GGA-PBEsol gives W2C (space group P-31m) (-1.5% biaxial strain in the (0001) plane) a mean atomic volume of 12 A^3/atom.
GGA-PBE predicts that VTaO4 (space group P-4m2) has a mean atomic volume of 10 A^3/atom.
MACE-MPA-0 (machine-learned potential) predicts that NiBi2SnO6 (space group Cm, monoclinic) (remark: not the ground state) has a mean atomic volume of 14 A^3/atom.
PET-MAD-S 1.6 (machine-learned potential) gives GaLuO3 (space group R3, rhombohedral) a mean atomic volume of 12 A^3/atom.